{"formula": "RbCuCrTe2", "sg": "I-4m2", "xc": "hybrid DFT (HSE06)", "calculated Eg [eV]": 0.00}
{"formula": "Pb2Cd6Se7S", "sg": "Cm", "xc": "MS0", "average electron effective mass [m₀]": 0.29}
{"formula": "ordered W0.75Mo0.25O3", "sg": "I4mm", "case": "ε_biax = +1% in the (110) plane", "xc": "DFT (PBEsol)", "energy relative to the unstrained structure [meV/atom]": 1.780, "average in-plane stress (tensile positive) [GPa]": 2.269}
{"formula": "PbCdF4", "sg": "P4/mmm", "case": "at 10 GPa", "xc": "DFT (r2SCAN)", "calculated Eg^dir [eV]": 4.370}
{"formula": "AuCu2Ag", "sg": "P4/mmm", "xc": "PET-OMat-S (machine-learned potential)", "G_Hill [GPa]": 32.38, "Hill-averaged Young's modulus [GPa]": 89.37, "elastic stiffness coefficient c11 [GPa]": 166.0, "elastic stiffness coefficient c12 [GPa]": 92.27, "elastic stiffness coefficient c13 [GPa]": 116.7, "elastic stiffness coefficient c33 [GPa]": 134.6}
{"formula": "C4H4Br2", "sg": "P-1", "case": "at the lattice parameters of C4H4I2", "xc": "HSE06+D3", "remark": "doubtful", "hole effective mass (harmonic mean over directions) [m₀]": 4.007}
{"formula": "PuFe3B2", "sg": "P6/mmm", "xc": "MS-PBEl", "remark": "doubtful", "heat of formation [eV/atom]": -0.33}
{"formula": "GaIn2B2P4N", "sg": "Imm2", "xc": "DFT (PBEsol)", "heat of formation [eV/atom]": -0.08}
{"formula": "AgZn5", "sg": "I4/mcm", "xc": "HSEsol", "near-Fermi-level density of states (DOS, window half-width ≈ 0.4 eV) [states/eV per atom]": 0.230}
{"formula": "CuMoO4", "sg": "C2/c", "xc": "rVV10", "net spin moment [μB per atom]": 0.16}
{"formula": "ScPd6Te", "sg": "P4/mmm", "xc": "PET-OMat-S (machine-learned potential)", "heat of formation [eV/atom]": -0.53}
{"formula": "CrTe", "sg": "I-4m2", "xc": "DFT (r2SCAN)", "remark": "not the ground state", "near-Fermi-level density of states (DOS, window half-width ≈ 0.4 eV) [states/eV per atom]": 0.363, "largest single-site spin moment (m_max) [μB]": 3.821, "mL (most magnetic element) [μB]": 0.021, "measured": "CrTe (NiAs type, P63/mmc): ordered moment = 2.45 μB (for Cr)"}
{"formula": "Nd2MnReSn2", "sg": "P-4m2", "xc": "DFT (PBEsol)", "heat of formation [eV/atom]": -0.16}
{"formula": "SrO2", "sg": "C2/c", "xc": "MS-B86bl", "remark": "doubtful: the differences between the cells may be largely numerical noise or rounding", "hole effective mass (harmonic mean over directions) [m₀]": 1.724}
{"formula": "Fe5Co2Ni", "sg": "I4/mmm", "xc": "EAM (force field)", "elastic stiffness coefficient c44 [GPa]": 119.8, "ν_VRH": 0.330, "longitudinal acoustic velocity (polycrystalline average) [km/s]": 5.592, "polycrystalline shear wave velocity [km/s]": 2.817, "elastic Debye temperature θD [K]": 416.7}
{"formula": "Mo2NiAs", "sg": "P21/m", "xc": "DFT (PBEsol)", "V/N [A^3/atom]": 13.8}